Calculated properties

Task: estimate the r²SCAN result for the (112) surface of Bi2CuO4 (P4/ncc).
Answer: surface formation energy 0.60 J/m^2

Task: estimate the HSE06 result for CuGaTe4Zn2 (#121) (window: 150 450).
Answer: HSE06 phonon frequency ω of the strongest Raman-active mode with 150 < ω < 450 cm⁻¹ 154 cm^-1, HSE06 differential Raman cross section per unit volume of the most intense peak between 150 and 450 cm⁻¹ 627.5 10⁻⁹ per cm and steradian, HSE06 Raman efficiency summed over all non-longitudinal modes between 150 and 450 cm⁻¹ 993.9 10⁻⁹ per cm and steradian, HSE06 peak area of the strongest Raman mode in the 150–450 cm⁻¹ region, normalized to the area of the entire spectrum 12 % and maximum phonon frequency ω_max at Γ (HSE06, no NAC) 203 cm^-1

Task: estimate the a photodiode's simulation (drift-diffusion, with HSE06's gap and AMSET on r2SCAN's bands) result for strontium selenogallate (#66).
Answer: bandwidth (BW) as a photodiode 7.28 GHz, η × f_3dB 7.28 GHz, saturation current density J_sat 571.6 A/cm² and QE at 213 nm 100 %

Task: estimate the perturbation theory (r2SCAN) result for Cd4SiSe6 (Cc).
Answer: clamped-ion permittivity ε∞ used for AMSET transport calculations 6.6

Q: What does r2SCAN+rVV10 give for Bi8Ga7In (#216) (remark: without scattering by electrons; metallic, and in good metals electrons carry most of the heat; the lattice part leaves out scattering by electrons, so may be too high)?
A: The κph,a (300 K, r2SCAN BTE) is 9.63 W/m-K, the BTE-calculated b-direction phonon thermal conductivity κph at room temperature in r2SCAN is 9.63 W/m-K, the lattice thermal conductivity along [001] at room temperature obtained by solving the BTE with r2SCAN force constants is 9.63 W/m-K, the Tr(κL)/3 of the isotopically pure material at room temperature (BTE, r2SCAN functional) is 9.67 W/m-K and the max. principal κL (300 K, BTE, r2SCAN) is 9.63 W/m-K.

Q: What does r²SCAN give for N3Y2Zr (#12)?
A: The ρ is 6.33 g cm⁻³, the ΔE vs. competing phases is 3 meV/atom, the E_coh per atom is 6.69 eV/atom and the D(EF) is 0.18 per eV per atom.

Task: estimate the r2SCAN+rVV10 result for SScSe (#63).
Answer: ρ 3.96 g cm⁻³, ΔE vs. competing phases 78 meV/atom, E_coh per atom 5.03 eV/atom and D(EF) 0.09 per eV per atom

Q: What does G0W0 from r2SCAN give for GeS6Sb3 (#146)?
A: The G0W0 band narrowing at the Fermi level (r2SCAN starting point) is -12 %, the width of the occupied bands in r²SCAN-based single-shot GW is 5.49 eV and the quasiparticle residue ZF at the Fermi surface in G₀W₀ starting from r2SCAN is 0.638.